According to GGA-PBEsol, tetragonal ordered Hf0.5Zr0.5O2 in No. 115 (+4.5% shear deformation between [001] and [110]) has a lowest zone-centre optic mode frequency (negative when imaginary) of 104.3 cm-1 and a lattice contribution to the c-axis thermal conductivity at 300 K of 3.164 W/(m·K).